DFT results

HISS run on interstitial H in amorphous In2O3, mean over sites (remark: a learned potential made the glass; not checked against measurements; some of its traps are shallow in r2SCAN, and may ionise in a larger cell) finished: total energy of the O–H configuration with two electrons trapped nearby minus that of the hydride, both at charge -1 = -0.43 eV